Simulation summary

formula	system	functional	remark	core-level F 1s binding energy (from the vacuum level of the adsorbate-free surface, calibrated to one measured line) [eV]
fluorinated monoclinic HfO2(-111) surface (18.3 F/nm²)	surface F atom (bonded to Hf; 0.5 Å below the adsorbate-free surface's top heavy atom) beside intact adsorbed ZnEt2, surface concentration Γ = 0.76 nm⁻²	r²SCAN ΔSCF on r²SCAN+rVV10 geometries	its lab check passed, but had no case like this; the surface is metastable, as it has a lower form; a bond of the surface opens	691.10
AlN(0001) with 75% F coverage relative to the top-layer Al sites	surface F atom (bonded to Al; 0.1 Å below the adsorbate-free surface's top heavy atom; one of 6 alike) beside intact adsorbed acetylacetone (enol), surface concentration Γ = 1.00 nm⁻²	PBEsol ΔSCF on r²SCAN+rVV10 geometries	its lab check passed, but had no case like this; the slab has an unscreened polarization field; the slab's own field lowers the top's lines by roughly 0.55 eV against the substrate's; a bond of the surface opens	690.29
clean monoclinic ZrO2(-111) surface	F atom (bonded to C, and to Zr of the surface) of intact adsorbed CF4, surface concentration Γ = 0.75 nm⁻²	HSE06 ΔSCF on r²SCAN+rVV10 geometries	its lab check passed, but had no case like this	694.82
Ge(100)-(2×1) with one OH and one H coadsorbed on each dimer in a non-alternating arrangement along the row	F atom (bonded to Ge of the surface; F-surface Ge 1.74 Å) of reacted ClF3 (split into ClF (with no bond to the surface) and 2 × F (on Ge)), surface concentration Γ = 0.78 nm⁻²	r²SCAN ΔSCF on r²SCAN+rVV10 geometries	other products may be lower	688.83